DFT results

Formula	Symmetry	Case	Method	Remark	Result	expt.
empressite (AgTe)	-	-	GGA-PBE	-	formation energy 0.0 eV per atom	-
strontium peroxide	I4/mmm, No. 139	-	vdW-DF2	-	a 3.617 angstrom; length of lattice vector c 6.905 angstrom	a = 5.03 Å (CaC2 type, larger face-centred tetragonal cell)
K2SO4	Pnma	-	r²SCAN+D3	-	elastic stiffness c33 67.0 GPa; elastic stiffness c44 16.4 GPa; elastic stiffness c66 22.5 GPa	-
PtSe2	P-3m1	-	OFR2	without LO-TO splitting	ω_max(Γ) 224 cm⁻¹	-
cubic Laves phase lanthanum dialuminide	-	-	r²SCAN	-	orientation-averaged shear modulus G 48.4 GPa; isotropic Young's modulus 118 GPa; effective isotropic Poisson ratio 0.219; elastic stiffness c11 147 GPa; elastic stiffness c12 31.6 GPa; elastic stiffness c13 31.6 GPa	C11 144 GPa
Bi2Ga4O9	Pbam	-	RPBE	-	formation energy -1.5 eV per atom	-
AgPd(IO3)3	P-1	on the r2SCAN structure	DD-RSH-CAM with spin-orbit coupling	-	calculated bandgap energy 4.9 eV	-
corundum-type Ti2O3	R-3c	-	rev-vdW-DF2	-	a 5.080 angstrom; length of lattice vector c 13.894 angstrom	a = 5.157, c = 13.61 Å (corundum, 296 K, X-ray diffraction)